| formula | symmetry | method | result |
|---|---|---|---|
| Ba8SiGe3O16 | Pm, monoclinic | rigid-ion Morse (force field) | highest phonon frequency at q = 0 for the cell used in the calculation 900.1 1/cm; E_mix (ref. Ba2SiO4 and Ba2GeO4, both Pnma) 1.578 meV/atom |
| LaYPd2O5 | Pm | DFT-r2SCAN | highest phonon frequency at q = 0 for the cell used in the calculation 602.7 1/cm; E_mix (ref. La2Pd2O5 and Y2Pd2O5, both P42/m) 9.300 meV/atom |
| BeCdZnS3 | Cm | DFT-r2SCAN | highest phonon frequency at q = 0 for the cell used in the calculation 596.8 1/cm |
| BaSrW2O8 | I-4m2, tetragonal | DFT-r2SCAN | highest phonon frequency at q = 0 for the cell used in the calculation 971.5 1/cm |
| Cs3Rb3ZnHg2Te3 | Imm2, orthorhombic | DFT-PBEsol | highest phonon frequency at q = 0 for the cell used in the calculation 81.34 1/cm; E_mix (ref. CsRbHgTe and CsRbZnTe, both F-43m) 0.038 meV/atom |
| Gd3GaC | Pm-3m | MACE-MPA-0 (machine-learned potential) | highest phonon frequency at q = 0 for the cell used in the calculation 412.5 1/cm |
| K2NaInF6 | Fm-3m | DFT-r2SCAN | highest phonon frequency at q = 0 for the cell used in the calculation 536.5 1/cm |
| NaZnBN2 | I-4m2, tetragonal | DFT-PBEsol | highest phonon frequency at q = 0 for the cell used in the calculation 1709 1/cm |
| Hg4Te3Se | P-43m, cubic | optB88-vdW | highest phonon frequency at q = 0 for the cell used in the calculation 163.1 1/cm; E_mix (ref. HgTe and HgSe, both F-43m) 7.469 meV/atom |
| Cs4TlI3Cl2 | P1, triclinic | DFT-r2SCAN | highest phonon frequency at q = 0 for the cell used in the calculation 119.3 1/cm; E_mix (ref. Cs4TlCl5 and Cs4TlI5, both I4) 14.43 meV/atom |
| Ba2CaSnSe3S | Pm, monoclinic | DFT-r2SCAN | highest phonon frequency at q = 0 for the cell used in the calculation 196.2 1/cm; E_mix (ref. Ba2CaSnSe4 and Ba2CaSnS4, both P2/m) 2.634 meV/atom |
| Bi2As3P3S12 | Pm | rVV10 | highest phonon frequency at q = 0 for the cell used in the calculation 449.9 1/cm |